First-principles data

HSE06 gives wurtzite GaN with Zn on 4.17% of the cation sites and O on 4.17% of the anion sites (stress-free, one quasi-random Ga46Zn2N46O2 cell, single domain) (remark: not checked against measurements) an e33 of 0.79 C/m², an e31 of -0.41 C/m², an e15 of -0.29 C/m² and an e31,f of -0.60 C/m².